First-principles data

According to r²SCAN with independent particles and HSE06's gap, at long wavelengths, double perovskite NbO6Sr2Y (gap: HSE06, wavelength: 589, thickness: 500) has a long-wave refractive index by independent particles of 2.002 and a long-wave birefringence by independent particles of 0.010.
At the r²SCAN+U with independent particles and HSE06's gap, at long wavelengths level, Ba3O9Ru2 [C2/c, No. 15] (gap: HSE06, wavelength: 589, thickness: 30) shows a long-wave refractive index by independent particles of 2.45 and a long-wave birefringence by independent particles of 0.163.
According to r²SCAN with independent particles and HSE06's gap, at long wavelengths, GeLi2SrTe4 [I-42m, No. 121] (gap: HSE06, wavelength: 589, thickness: 500) has a long-wave refractive index by independent particles of 2.62 and a long-wave birefringence by independent particles of 0.086.
At the r²SCAN+rVV10 with independent particles and G0W0's gap, at long wavelengths level, In2Mn2O7 [Fd-3m, No. 227] (gap: G0W0, wavelength: 589, thickness: 30) shows a long-wave refractive index by independent particles of 2.49 and a long-wave birefringence by independent particles of 0.000.
According to r²SCAN+rVV10 with independent particles and HSE06's gap, at long wavelengths, ordered ZnSnAs1.5P0.5 [C2, No. 5] (gap: HSE06, wavelength: 589, thickness: 500) has a long-wave refractive index by independent particles of 3.42 and a long-wave birefringence by independent particles of 0.062.
At the r²SCAN with independent particles and HSE06's gap, at long wavelengths level, Bi2O11Te4 [C2/c, No. 15] (gap: HSE06, wavelength: 589, thickness: 500) shows a long-wave refractive index by independent particles of 2.16 and a long-wave birefringence by independent particles of 0.213. When Bi2O11Te4 (chekhovichite, P21) is measured, the refractive index is 2.65 (at 589 nm, greatest principal value).
According to r²SCAN with independent particles and HSE06's gap, at long wavelengths, ordered Mg0.125Zn0.875O [P3m1, No. 156] (gap: HSE06, wavelength: 532, thickness: 500) has a long-wave refractive index by independent particles of 1.89 and a long-wave birefringence by independent particles of 0.007.
At the r²SCAN with independent particles and HSE06's gap, at long wavelengths level, NaGaTeO5 [C2/c] (gap: HSE06, wavelength: 589, thickness: 500) shows a long-wave refractive index by independent particles of 1.778 and a long-wave birefringence by independent particles of 0.015.